Computed values

When the (31-1) surface of C6H8MnO4 [C2/c] (ending in H (out of HCO) over O (out of H2O), H, H (out of HC), C (out of HC), 2 H (out of H2O), C, H, CO (out of HCO) and MnHC2) is calculated with r²SCAN+rVV10, the outward relaxation of surface H atoms relative to the slab center is 0.13 Å. We ran r²SCAN on the Cu2Sb (100) surface [No. 129] (Cu2Sb-terminated, with Cu2Sb beneath) and found that its azimuthally averaged tensile surface stress is 1.0 N/m. When FePS3 [No. 12] is calculated with r²SCAN+rVV10, the out-of-plane distance between a layer's outermost nuclei is 3.18 Å, the layer strain upon isolation from the bulk is 0.0 %, the layer-to-layer distance in the crystal is 6.39 Å and the shortest interatomic distance between layers is 3.77 Å. We ran r²SCAN+rVV10 on SrAgTl2Br5 [No. 36] and found that its ΔEf is -1.3 eV atom⁻¹.